DFT results

crystal  system  functional  remark  result
rutile TiO2 with 2 Al for Ti and 1 O vacancy in 16 formula units  lowest arrangement found, (110) film at -1% biaxial strain, space group Fmm2, the ideal rutile cell's axes a ≤ b  DFT (LDA)  not checked against measurements; the rutile cell can't hold a distortion that may lower it; functionals disagree on how polar it is; for one orientation of the dopants; undoped rutile TiO2 comes out much too soft; includes local shifts around the defects  mean polar displacement of Ti along a 0.028 Å; mean polar displacement of Ti along b 0.028 Å; mean polar displacement of Ti along c 0.000 Å
first intermediate along the Si–N bond-breaking pathway for Si(NH2)F2-N(SiH3)2 (SiN_x cluster model) + HF in water  3 further explicit waters, etchant at 1 mol/L, associative path; at this point: adduct  ωB97M-V/SMD//B3LYP-D4  -  Si-N Wiberg bond order (bond to the leaving group) 0.77; intrinsic atomic orbital charge on the central Si 1.95 e; intrinsic atomic orbital charge on the leaving N -1.33 e
β-Si3N4(10-10) (bare starting surface) after loss of 4.5 N/nm² and uptake of 3 Cl per N lost  reaction N(surface) + 3 HCl(g) → 3 Cl(surface) + NH3(g), lateral cell area of 1.32 nm²  RPA@PBEsol//r2SCAN+rVV10  not checked against measurements; a rebuilt layer, which a real surface needn't reach  mean reaction energy (from zero up to this coverage) -3.83 eV
the aqueous cleavage of the Si-N bond of Si(NH2)F2-N(SiH3)2 (a cluster model of silicon nitride) by HF2⁻  3 further explicit waters, etchant at 1 mol/L, an alternative to the lowest path found, associative path  LC-ωPBE-D3(BJ)/SMD//B3LYP-D4  this method missed its lab check; ωB97M-V's Si-N barriers are far below those from measured etch rates  Gibbs energy barrier at 25 °C (largest rise from the reactants or any minimum reached first) 71.1 kJ/mol
the gas-phase dissociative electron attachment e⁻ + MoF(NH2) → MoF + NH2⁻  -  ωB97M-V//ωB97X-D3(BJ)  not checked against measurements  thermochemical threshold energy at 0 K 2.81 eV
non-crystalline HfO2 with 6.7 surface OH groups per square nanometer  reaction OH* + Hhfac → hfac* + H2O (Hhfac = hexafluoroacetylacetone (enol)), lateral cell area: 1.19 nm²  r2SCAN+rVV10  one patch of a glass that a learned potential made  Bader charge of the reacting H atom at the transition state 0.66 e
Si-H cleavage reaction between the OH⁻ anion and SiGe in aqueous media (cluster model: Si(GeH3)(SiH3)2-H)  3 extra explicit H2O, [etchant] = 1 M, associative pathway  PBE0-D3(BJ)/SMD//B3LYP-D4  this method missed its lab check  Gibbs energy of the reactant complex relative to the separated reactants (25 °C) 31.2 kJ/mol; Gibbs energy of the first transition state relative to the separated reactants (Si-O forms, 25 °C) 58.0 kJ/mol; Gibbs energy of the intermediate relative to the separated reactants (adduct, 25 °C) 29.4 kJ/mol; Gibbs energy of the second transition state relative to the separated reactants (Si-H breaks and H transfer, 25 °C) 79.7 kJ/mol; Gibbs energy of the product complex relative to the separated reactants (25 °C) -44.1 kJ/mol
amorphous InGaZnO4 of low density (5.24 g/cm³)  In atom (bonded to 5 O; 2.68 Å from the defect) at an O vacancy holding one H (charge -1; as H on metal; the missing O was bonded to 1 In, 1 Ga and 1 Zn; nearest metals Zn at 1.5 Å, Ga at 1.9 Å, In at 2.2 Å, Zn at 2.7 Å and In at 3.1 Å)  LAK on r2SCAN geometries  such values missed their lab check, which had only other elements; a learned potential made the glass; metals trap two of the electrons, and in HSE06 such forms are almost never as stable as charge +1; the sign means little, as η is near 1  quadrupole coupling C_Q of ¹¹⁵In 181 MHz
Al-terminated θ-CuAl2(110) / 2 atomic planes of rock-salt TiN(001) / Al-terminated θ-CuAl2(110) junction  bottom/middle/top, surface cell ratio 5:12:5, ε_max = 2.8%, in-plane rotation of close-packed rows between adjacent crystals 16° (lower interface), 16° (upper interface)  r2SCAN + Landauer transport  this method missed its lab check on sharp joins of pure metals; an idealized interface; may not be converged  specific resistance 2.86 fΩ m²; mean electron reflection probability 71.9 %; Landauer conductance per area 0.2510 ×10¹⁵ S/m²
TiN(100) (clean surface)  Sn atom (in C6H18N3Sn; bonded to 3 N, and to Ti of the surface) of reacted Sn(NMe2)4 (split into C6H18N3Sn (on Ti) and C2H6N (on Ti)), surface coverage 0.86 nm⁻²  RPBE ΔSCF on r2SCAN+rVV10 geometries  its lab check passed, but had no case like this; its calibration, in a metal, may not carry over; other products may be lower  core-level Sn 3d5/2 binding energy (from the Fermi level, calibrated to one measured line) 486.14 eV
clean molybdenum (110) surface  tricarbonyl(cycloheptatriene)molybdenum adsorbed on a full inhibitor layer of bis(dimethylamino)dimethylsilane (bound by SiMe2(NMe2)2 → SiC6H17N2* + ½ H2; 2.0 per nm²), less one molecule per cell,, lateral cell area: 1.54 nm²  optB88-vdW//r2SCAN+rVV10  not checked against measurements; the adsorbed molecule has taken so much charge that it has all but reacted  molecular adsorption energy (negative if bound) -5.15 eV
ion-pair production in the gas phase (e + V(OH)4 → V(OH)3⁺ + OH⁻ + e)  -  r2SCAN-D4//ωB97X-D3(BJ)  not checked against measurements  thermochemical threshold energy at 0 K 9.82 eV